First-principles data

Mn2Co4GaGe (P4/mmm, tetragonal) | Meep, on r2SCAN | wire-grid extinction ratio at 248 nm 26.5 dB | wire-grid transmittance at 248 nm 45 %